First-principles data

Ba2Bi2OSe4 in Pnma, #62 by r²SCAN → calculated E_g 1.53 eV
Na2Mn2S3 in C2/c, #15 by r²SCAN → calculated E_g 2.48 eV
NbO2F in P4mm, #99 by DD-RSH-CAM with spin-orbit coupling → calculated E_g 6.22 eV [lab value: NbO2F (ReO3 type, Pm-3m): optical gap 3.1 eV (diffuse reflectance)]
Cr6Pt in I4/mmm, #139 by r²SCAN → calculated E_g 0.00 eV
NiGaF5 in P21212, #18 by r2SCAN+U → calculated E_g 4.65 eV
Cd(OH)Cl in P3m1, #156 by HSE06 → calculated E_g 3.95 eV
Ga2ReN3 in Cmc21 by r²SCAN → calculated E_g 0.12 eV
Al6TeO12 in R-3, #148 by HSE06 → calculated E_g 5.09 eV
Pu5AgHg2 in Pn-3m, #224 by r²SCAN → calculated E_g 0.00 eV
CaSc2Rh3 in P4/mmm by r²SCAN → calculated E_g 0.00 eV
Ru3Si in P4/mmm, #123 by r²SCAN → calculated E_g 0.00 eV
Cu5Se3 in I4/mmm, #139 by r2SCAN+rVV10 → calculated E_g 0.00 eV